DFT results

| Crystal | Space group | Case | Functional | Remark | Surface energy γ [J m-2] |
|---|---|---|---|---|---|
| V$_{2}$MoCr(110) surface | Fm$\bar{3}$m | 6.3 Å slab | GGA-PBEsol | - | 3.17 |
| ZrPdIn$_{2}$(001) surface | Cmcm | 6.9 Å slab | HSE | doubtful: it includes the strain energy of another functional's geometry | 1.54 |
| 2H-CuAlO$_{2}$(10$\bar{1}$0) surface | - | 4.9 Å slab | GGA-PBEsol | - | 1.00 |
| GdSeO$_{3}$Cl(010) surface | Pnma | 7.0 Å slab | HSE | doubtful: it includes the strain energy of another functional's geometry | 0.34 |